Calculated properties

* rutile SnO2 [P42/mnm], (001) surface, 6.4 Å film: revTPSS conduction band minimum below the vacuum level 5.81 eV [experimental value: SnO2 (rutile, P42/mnm): electron affinity = 4.5 eV (approximate, from conduction band minimum versus vacuum)]
* ordered In0.5Ga0.5Se [P-3m1, #164], sheet, 2-layer-thick film: LDA conduction band minimum below the vacuum level 4.98 eV
* (11-20)-oriented PtCs2C2 surface [P-3m1, #164], 8.6-Å-thick slab: PBE conduction band minimum below the vacuum level 1.63 eV
* InGaAl2P4 [Cm], (010) surface, 5.9 Å film: HSE06@PBE conduction band minimum below the vacuum level 4.76 eV